Simulation summary

MnP-type PdSi; PBEsol+DMFT at 600 K with a fixed double counting; magnetic-ion contribution to the states at the poorer edge of the DMFT gap (0 if there is no gap or a wide band sets it) 0.00 %